When Ga5Al2PAs6 (I-4m2) is calculated with PBE0, the calculated largest energy gap near the Fermi level is 2.350 eV and the calculated HOMO-LUMO gap is 2.350 eV.
When a silicon-on-tin substitution (SiSn) (site 1 of 2) in Sn2GeSSe5 (#156) (1 out of 8) is calculated with HISS, the calculated largest energy gap near the Fermi level is 0.757 eV and the calculated HOMO-LUMO gap is 0.757 eV.
When Mn substituting for Cr in CrF5 (Pbcm) (1 in 4) is calculated with HSE (remark: doubtful), the calculated largest energy gap near the Fermi level is 1.782 eV.
When a neutral copper vacancy (VCu) in strontium copper zirconium selenide Sr2Cu2ZrSe5 (#12) (30 atoms per supercell) is calculated with r²SCAN, the calculated largest energy gap near the Fermi level is 0.281 eV and the calculated HOMO-LUMO gap is 0.000 eV.
We ran HSE on a neutral Se vacancy in Mg2SeTe (R-3m) (52-atom cell) and found that its calculated largest energy gap near the Fermi level is 0.726 eV and its calculated HOMO-LUMO gap is 0.726 eV.
When AgCuGa2Se2Te2 (C2) is calculated with HSE, the calculated largest energy gap near the Fermi level is 1.256 eV and the calculated HOMO-LUMO gap is 1.256 eV.
We ran DD-r²SCANH on PH4I (#129) and found that its calculated largest energy gap near the Fermi level is 5.789 eV and its calculated HOMO-LUMO gap is 5.789 eV.
We ran LDA on Ga7AlAs8 (P3m1) and found that its calculated largest energy gap near the Fermi level is 0.581 eV and its calculated HOMO-LUMO gap is 0.581 eV.
When neutral arsenic on the aluminum site (AsAl) (site 5 of 5) in Al5InAs5Sb (#6) (24 atoms per supercell) is calculated with r²SCAN+SOC, the calculated largest energy gap near the Fermi level is 0.408 eV and the calculated HOMO-LUMO gap is 0.408 eV.
When Si substituting for Ga (next to 2 As and 2 P) in InGa3PAs3 (Amm2) (1 in 12) is calculated with r²SCAN, the calculated largest energy gap near the Fermi level is 0.302 eV and the calculated HOMO-LUMO gap is 0.000 eV.
When a freestanding sheet of hafnium zirconium selenide Hf3Zr2Se10 is calculated with HSE, the calculated largest energy gap near the Fermi level is 1.311 eV and the calculated HOMO-LUMO gap is 1.311 eV.
We ran sX-LDA on a tin-on-silicon substitution (SnSi) in ZnCu2SiSe2Te2 (#42) (1 out of 4) and found that its calculated largest energy gap near the Fermi level is 0.574 eV and its calculated HOMO-LUMO gap is 0.574 eV.
We ran optB88-vdW on Hf4S3Se5 (Pm) and found that its calculated largest energy gap near the Fermi level is 0.595 eV and its calculated HOMO-LUMO gap is 0.595 eV.
We ran HSE on scheelite-type WBaO4 and found that its calculated largest energy gap near the Fermi level is 6.337 eV and its calculated HOMO-LUMO gap is 6.337 eV.
We ran HSE on a neutral rhodium vacancy (VRh) in half-Heusler RhHfAs (24 atoms per supercell) and found that its calculated largest energy gap near the Fermi level is 0.870 eV and its calculated HOMO-LUMO gap is 0.000 eV.
When Se substituting for Cl in CsCdCl2Br (P4/mmm) (1 in 12) is calculated with GGA-PBEsol, the calculated largest energy gap near the Fermi level is 0.582 eV and the calculated HOMO-LUMO gap is 0.407 eV.